DFT results

* Ca2Co2CuO5 in Amm2: r²SCAN (remark: doubtful: the cell and its end members may not have kept one structure) ΔH_mix relative to Ca₂Cu₃O₅ (Cmmm) and Ca₂Co₃O₅ (Cmmm) 0.917 meV per atom